First-principles data

Calculations on CsRbV2N4 (space group F-43m) with r2SCAN meta-GGA yield a V/N of 17.7 A^3/atom. With N12, we obtain for In4N3P (space group #8) a V/N of 17.5 A^3/atom. Calculations on hafnium disulfide (space group #166) (pressure: 1 GPa) with PET-OMat-S+D3(BJ) (machine-learned potential) yield a V/N of 21.4 A^3/atom. Calculations on Pd7Fe (space group #225) with BEEF-vdW yield a V/N of 15.4 A^3/atom.